First-principles data

Within rev-vdW-DF2, *WOI3 → *WOI2 + *I on t-WSi2(112) (tetragonal phase, Si-terminated) (remark: the surface itself rearranges) is found to have a stretched W-I bond length in the TS geometry (bond breaking) of 3.25 Å, a ν‡ (magnitude of the imaginary frequency, fixed slab) of 19 cm-1, a net charge on the adsorbate at the saddle point (Bader partitioning) of -1.68 e and a change in forward activation energy on including zero-point energy of 0.00 eV.